DFT results

We ran r2SCAN+rVV10 with HSE06's edges on ScCu2 [I4/mmm, No. 139] and found that its Schottky barrier E_C − E_F at the junction with GaN(10−10) (r2SCAN+rVV10, HSE06-corrected band edges) is 0.76 eV and its p-type Schottky barrier height on GaN(10−10) (r2SCAN+rVV10 with HSE06 band edges) is 2.49 eV.
When HfZr2N [Cmc2_1, No. 36] is calculated with r2SCAN+rVV10 with HSE06's edges, the Schottky barrier E_C − E_F at the junction with GaN(10−10) (r2SCAN+rVV10, HSE06-corrected band edges) is 1.71 eV and the p-type Schottky barrier height on GaN(10−10) (r2SCAN+rVV10 with HSE06 band edges) is 1.54 eV.
We ran r2SCAN+rVV10 with HSE06's edges on ZrTi2Ni [Cmcm, No. 63] and found that its Schottky barrier E_C − E_F at the junction with GaN(10−10) (r2SCAN+rVV10, HSE06-corrected band edges) is 1.21 eV and its p-type Schottky barrier height on GaN(10−10) (r2SCAN+rVV10 with HSE06 band edges) is 2.03 eV.